Calculated properties

[PBEsol] Si: the Si(001) surface with 3 Al and 1 O added, structure 2afd05: energy change from the start = 0.03 eV